Simulation summary

clean amorphous InGaZnO₄, surface O atom (bonded to Ga, and to C of the adsorbate; 0.4 Å above the adsorbate-free surface's top heavy atom) beside intact adsorbed CO2, surface concentration Γ = 0.86 nm⁻²
functional: r2SCAN on r2SCAN+rVV10 geometries
remark: one small patch, and a learned potential made the glass; a bond of the surface opens
ground-state QTAIM charge of O: -1.22 e
Bader charge on core-ionised O, counting the hole's positive charge: -0.69 e

bare TiSi₂ (001) substrate (C54 phase), O atom (bonded to H and O, and to Ti of the surface) of intact adsorbed H2O2, surface concentration Γ = 0.64 nm⁻²
functional: r2SCAN on r2SCAN+rVV10 geometries
remark: the thin slab distorts; the surface is metastable, as it has a lower form; at best metastable, as a reacted form is lower
ground-state QTAIM charge of O: -0.77 e
Bader charge on core-ionised O, counting the hole's positive charge: -0.65 e
core-hole-induced increase in the adsorbate's Bader electron count (overestimates CT): 0.89

(101) face of alpha-cristobalite SiO₂ carrying 4.9 hydroxyls per square nanometre as single silanols, O atom (in a molecule with no bond to the surface; bonded to C and Si; accepting an H bond from O) of intact adsorbed SiMe3(OMe), surface concentration Γ = 0.61 nm⁻²
functional: r2SCAN on r2SCAN+rVV10 geometries
ground-state QTAIM charge of O: -1.39 e
Bader charge on core-ionised O, counting the hole's positive charge: -0.80 e
core-hole-induced increase in the adsorbate's Bader electron count (overestimates CT): 0.08

anatase titanium dioxide (space group I4₁/amd, #141), Al_Ti-Hᵢ pair, charge state 0
functional: DFT (r2SCAN)
net atomic charge from Bader analysis for one O atom 1.0 Å from the center of the defect: -1.38 e
net atomic charge from Bader analysis for one O atom 1.6 Å from the center of the defect: -1.27 e
net atomic charge from Bader analysis for one O atom 2.1 Å from the center of the defect: -1.26 e
net atomic charge from Bader analysis for one O atom 2.3 Å from the center of the defect: -1.26 e
net atomic charge from Bader analysis for one O atom 2.6 Å from the center of the defect: -1.27 e
net atomic charge from Bader analysis for one Ti atom 2.7 Å from the center of the defect: 2.32 e

monoclinic zirconia (space group P2₁/c, #14), point defect Cu_Zr, charge -3, atom: O with 2 Zr at 1.96 to 2.05 Å and 1 Cu at 1.97 Å, 2.0 Å from the defect
functional: DFT (r2SCAN)
O Bader charge q (ground state): -1.26 e
Δq_Bader(O) relative to the pristine bulk: 0.04 e

bare Ru(0001) surface, O atom (in OS; bonded to S, and to Ru of the surface) of reacted SOCl2 (split into OS (on Ru) and 2 × Cl (on Ru)), surface concentration Γ = 0.99 nm⁻²
functional: r2SCAN on r2SCAN+rVV10 geometries
remark: other products may be lower
ground-state QTAIM charge of O: -1.04 e
Bader charge on core-ionised O, counting the hole's positive charge: -0.72 e
core-hole-induced increase in the adsorbate's Bader electron count (overestimates CT): 0.84

TiN(001)/a-SiO₂/TiN(001) (+1.7 O/nm²), O atom (bonded to 1 Si at 1.60 Å and 1 Ti at 1.88 Å with an angle of 142°; 1.9 Å into the amorphous SiO2 from the electrode's outer plane) in a stack
functional: DFT (r2SCAN)
remark: one small model of the interface
ground-state QTAIM charge of O: -1.48 e
number of extra electrons on the core-ionised atom in bands within approximately 1 eV of the Fermi level: -0.02

amorphous Al₂O₃ bearing 7.2 OH groups per square nanometer, surface O atom (bonded to 2 H and Al; donating an H bond to O; 0.1 Å below the adsorbate-free surface's top heavy atom) beside reacted MeSO3H (split into CH3O3S (on Al) and H (on O)), surface concentration Γ = 0.90 nm⁻²
functional: r2SCAN on r2SCAN+rVV10 geometries
remark: one small patch, and a learned potential made the glass; the surface is metastable, as it has a lower form; other products may be lower
ground-state QTAIM charge of O: -1.35 e
Bader charge on core-ionised O, counting the hole's positive charge: -0.98 e

monoclinic hafnium oxide (space group P2₁/c, #14), Al_Hf-Al_Hf pair, charge state -2
functional: DFT (r2SCAN)
Bader charge of one O atom 2.8 Å from the defect center (lower value of the 2 types at that distance): -1.45 e
q_Bader(O) for one atom 2.8 Å from the defect center (higher of 2 distinct values at this distance): -1.37 e
net atomic charge from Bader analysis for one Hf atom 3.0 Å from the center of the defect: 2.64 e
net atomic charge from Bader analysis for one O atom 3.0 Å from the center of the defect: -1.41 e
net atomic charge from Bader analysis for one O atom 3.4 Å from the center of the defect: -1.30 e
average Bader charge of 3 O atoms 3.8 Å from the defect center: -1.41 e

HfZrO4 (space group Pc), Y on Zr's site next to a vacancy of O, polar orthorhombic phase, Hf and Zr in alternate (001) planes, charge +1, on the O site with 2 Zr at 2.04 to 2.16 Å and 1 Hf at 2.13 Å
functional: DFT (r2SCAN)
net atomic charge from Bader analysis for one O atom 3.1 Å from the center of the defect: -1.32 e
net atomic charge from Bader analysis for one Zr atom 3.1 Å from the center of the defect: 2.63 e
net atomic charge from Bader analysis for one Hf atom 3.1 Å from the center of the defect: 2.60 e
average Bader charge of 2 O atoms 3.2 Å from the defect center: -1.35 e
net atomic charge from Bader analysis for one O atom 3.3 Å from the center of the defect: -1.34 e
net atomic charge from Bader analysis for one O atom 3.4 Å from the center of the defect: -1.33 e

bare Rh(111) surface, O atom (in CO; bonded to C; one of 2 alike) of reacted Mo(CO)6 (split into C4MoO4 (on Rh) and 2 × CO (on Rh)), surface concentration Γ = 1.01 nm⁻²
functional: r2SCAN on r2SCAN+rVV10 geometries
remark: other products may be lower
ground-state QTAIM charge of O: -1.09 e
Bader charge on core-ionised O, counting the hole's positive charge: -0.72 e
core-hole-induced increase in the adsorbate's Bader electron count (overestimates CT): 0.92

beta-silicon nitride, Mg_Si-O_N pair, charge -1, on the N site with 3 Si at 1.73 Å, atom: O with 2 Si at 1.68 to 1.69 Å and 1 Mg at 1.98 Å, part of the defect
functional: DFT (r2SCAN)
O Bader charge q (ground state): -1.67 e